Simulation summary

Formula; Space group; Case; Method; Remark; Local Arrhenius slope −k_B ∂ln D/∂(1/T) at 300 °C for net-transport, non-tracer D of Al within the basal plane [eV]; log10 of the mass-transport (not tracer) diffusion coefficient of Al in cm²/s at 100 °C in the basal plane; log10 of the mass-transport (not tracer) diffusion coefficient of Al in cm²/s at 300 °C in the basal plane; log10 of the mass-transport (not tracer) diffusion coefficient of Al in cm²/s at 400 °C in the basal plane
Al₃Hf; I4/mmm; 0.2 at.% excess Hf, D022 structure; PBEsol + transition-state theory with r2SCAN vibrations; "the same calculation in r2SCAN missed its lab check on diffusion in compounds; a lower path may exist"; 2.46; -34.7; -23.2; -19.9